Simulation summary

compound	system	theory	remark	energy relative to the polar Pca21 film [meV per formula unit]
Hf0.5Zr0.5O2:Ti (Pca2₁, Ti on 6.25% of cation sites)	clamped to the polar phase's (001) plane at +3% biaxial strain, in its own lowest orientation, one quasi-random Hf15Zr15Ti2O64 cell	LDA	not checked against measurements	-19.3
tetragonal (P42/nmc) ZrO2 with Sc on 6.25% of the cation sites and compensating vacancies on 1.56% of the O sites	clamped to the polar phase's (001) plane at -2% biaxial strain, in its own lowest orientation, one quasi-random Zr30Sc2O63 cell	PBEsol	the same calculation in r2SCAN+rVV10 missed its lab check	-2.0
Sc-doped tetragonal (P42/nmc) Hf0.5Zr0.5O2 with Sc on 6.25% of cation sites and compensating vacancies on 1.56% of O sites	clamped to the polar phase's (111) plane at -3% biaxial strain, in its own lowest orientation, one quasi-random Hf15Zr15Sc2O63 cell	HSE06 on r²SCAN+rVV10 geometries	the same calculation in r2SCAN+rVV10 missed its lab check; the tetragonal cell is distorted, and is tetragonal only on average	-43.7
HfO2:Si (Pca2₁, Si on 6.25% of cation sites)	clamped to the polar phase's (111) plane at +1% biaxial strain, in its own lowest orientation, one quasi-random Hf30Si2O64 cell	LDA	not checked against measurements	0.0
antipolar orthorhombic (Pbca) ZrO2 doped with 3.12 cat.% Ca, charge-compensated by oxygen vacancies on 1.56% of the O sites	clamped to the polar phase's (001) plane at +2% biaxial strain, in its own lowest orientation, one quasi-random Zr31CaO63 cell	PBEsol	not checked against measurements	-20.2
Ce-substituted Pbca Hf0.5Zr0.5O2 (antipolar orthorhombic), Ce/(all cations) = 6.25%	clamped to the polar phase's (111) plane at -2% biaxial strain, in its own lowest orientation, one quasi-random Hf15Zr15Ce2O64 cell	PBEsol	not checked against measurements	-10.8
Ca-doped orthorhombic Pbcn HfO2 with 3.12% of cation sites doped and charge-compensating O vacancies on 1.56% of O sites	clamped to the polar phase's (001) plane at -3% biaxial strain, in its own lowest orientation, one quasi-random Hf31CaO63 cell	HSE06 on r²SCAN+rVV10 geometries	not checked against measurements	-49.8
ZrO2:Si (Pca2₁, Si on 6.25% of cation sites)	clamped to the polar phase's (001) plane at -1% biaxial strain, in its own lowest orientation, one quasi-random Zr30Si2O64 cell	PBEsol	not checked against measurements	0.0
HfO2 (polar orthorhombic Pca2₁) doped with Ba on 3.12% of the cation sublattice and charge-balanced by vacancies on 1.56% of O sites	clamped to the polar phase's (001) plane at -2% biaxial strain, in its own lowest orientation, one quasi-random Hf31BaO63 cell	PBEsol	not checked against measurements	-22.4
P21/c monoclinic phase of Hf0.5Zr0.5O2 with Ca dopants at 3.12% of cation sites and charge-neutralizing O vacancies at 1.56% of sites	clamped to the polar phase's (001) plane at 0% biaxial strain, in its own lowest orientation, one quasi-random Zr16Hf15CaO63 cell	r2SCAN	not checked against measurements	-40.3
antipolar orthorhombic (Pbca) HfO2 with Ce on 6.25% of the cation sites	clamped to the polar phase's (001) plane at -2% biaxial strain, in its own lowest orientation, one quasi-random Hf30Ce2O64 cell	r²SCAN+rVV10	not checked against measurements	-45.2
polar orthorhombic (Pca21) Hf0.5Zr0.5O2 with La on 6.25% of the cation sites and compensating vacancies on 1.56% of the O sites	clamped to the polar phase's (001) plane at +2% biaxial strain, in its own lowest orientation, one quasi-random Hf15Zr15La2O63 cell	PBEsol	not checked against measurements	-13.7
polar orthorhombic Hf0.5Zr0.5O2 (space group Pca2₁)	clamped to the polar phase's (111) plane at -2% biaxial strain, in its own lowest orientation, one quasi-random Hf16Zr16O64 cell	HSE06 on r²SCAN+rVV10 geometries	not checked against measurements	-0.4
Y-doped tetragonal (P42/nmc) Hf0.5Zr0.5O2 with Y on 6.25% of cation sites and compensating vacancies on 1.56% of O sites	clamped to the polar phase's (001) plane at +1% biaxial strain, in its own lowest orientation, one quasi-random Hf15Zr15Y2O63 cell	r²SCAN+rVV10	this method missed its lab check; the tetragonal cell is distorted, and is tetragonal only on average	31.3
Sr-doped tetragonal (P42/nmc) HfO2 with Sr on 3.12% of cation sites and compensating vacancies on 1.56% of O sites	clamped to the polar phase's (111) plane at +1% biaxial strain, in its own lowest orientation, one quasi-random Hf31SrO63 cell	HSE06 on r²SCAN+rVV10 geometries	the same calculation in r2SCAN+rVV10 missed its lab check; the tetragonal cell is distorted, and is tetragonal only on average	35.2
m-HfO2 (P21/c)	clamped to the polar phase's (001) plane at -2% biaxial strain, in its own lowest orientation	RPA@r²SCAN on r²SCAN+rVV10 geometries	not checked against measurements	-33.0
antipolar orthorhombic (Pbca) ZrO2 doped with 3.12 cat.% Sr, charge-compensated by oxygen vacancies on 1.56% of the O sites	clamped to the polar phase's (001) plane at 0% biaxial strain, in its own lowest orientation, one quasi-random Zr31SrO63 cell	r2SCAN	not checked against measurements	-8.8
Mg-doped tetragonal (P42/nmc) ZrO2 with Mg on 3.12% of cation sites and compensating vacancies on 1.56% of O sites	clamped to the polar phase's (111) plane at +3% biaxial strain, in its own lowest orientation, one quasi-random Zr31MgO63 cell	HSE06 on r²SCAN+rVV10 geometries	the same calculation in r2SCAN+rVV10 missed its lab check; the polar phase is strongly distorted; the tetragonal cell is distorted, and is tetragonal only on average	-13.7
antipolar orthorhombic (Pbca) HfO2 doped with 3.12 cat.% Mg, charge-compensated by oxygen vacancies on 1.56% of the O sites	clamped to the polar phase's (001) plane at +1% biaxial strain, in its own lowest orientation, one quasi-random Hf31MgO63 cell	r2SCAN	not checked against measurements	-15.8
tetragonal (P42/nmc) ZrO2 with Ba on 3.12% of the cation sites and compensating vacancies on 1.56% of the O sites	clamped to the polar phase's (111) plane at 0% biaxial strain, in its own lowest orientation, one quasi-random Zr31BaO63 cell	PBEsol	the same calculation in r2SCAN+rVV10 missed its lab check	24.1
Hf0.5Zr0.5O2 (polar orthorhombic Pca2₁) doped with Mg on 3.12% of the cation sublattice and charge-balanced by vacancies on 1.56% of O sites	clamped to the polar phase's (001) plane at -2% biaxial strain, in its own lowest orientation, one quasi-random Zr16Hf15MgO63 cell	r²SCAN+rVV10	not checked against measurements	-25.1
antipolar orthorhombic (Pbca) HfO2 doped with 6.25 cat.% Al, charge-compensated by oxygen vacancies on 1.56% of the O sites	clamped to the polar phase's (111) plane at 0% biaxial strain, in its own lowest orientation, one quasi-random Hf30Al2O63 cell	PBEsol	not checked against measurements	-1.4
Hf0.5Zr0.5O2:Ge (Pca2₁, Ge on 6.25% of cation sites)	clamped to the polar phase's (111) plane at -2% biaxial strain, in its own lowest orientation, one quasi-random Hf15Zr15Ge2O64 cell	r2SCAN	not checked against measurements	0.0
tetragonal (P42/nmc) ZrO2 with Gd on 6.25% of the cation sites and compensating vacancies on 1.56% of the O sites	clamped to the polar phase's (001) plane at +1% biaxial strain, in its own lowest orientation, one quasi-random Zr30Gd2O63 cell	HSE06 on r²SCAN+rVV10 geometries	the same calculation in r2SCAN+rVV10 missed its lab check	20.6